Simulation summary

compound  space group  theory  theoretical Eg [eV]
α-MoSi2  I4/mmm  GGA-PBE  0.00
Na2Si4O9  C2, monoclinic  r²SCAN+rVV10  5.19